Calculated properties

Task: estimate the hybrid DFT (HSE06) result for Na6CrFeSi2C2O14 (Pm) (remark: not the ground state).
Answer: theoretical E$_{gap}$ 3.3 eV

Task: estimate the DFT (r2SCAN) result for the (110) surface of Hf5NbFe4 (P4/mmm) (6.6 Å film).
Answer: net magnetic moment μ 0.4 μB/atom